La$_4$P$_3$N (Pm$\bar{3}$m) | PET-OMAD-S (machine-learned potential) (remark: doubtful: the cell and its end members may not have kept one structure) | energy of mixing from LaN and LaP in the Fm-3m structure 126.5 meV/atom
La$_4$PN$_3$ (Pm$\bar{3}$m) | DFT-LDA (remark: doubtful: it includes the strain energy of another functional's geometry) | energy of mixing from LaN and LaP in the Fm-3m structure 245.1 meV/atom